DFT results

DFT (PBEsol) predicts that Sn2GeSiO8 (Cmm2) has a hole mass (harmonic mean over directions) of 1.472 m_e.

WC predicts that antiperovskite Co3SnC (Pm-3m) (+2.4% biaxial strain in the (001) plane, other dimensions held) has a net magnetic moment of 0.37 μB per atom.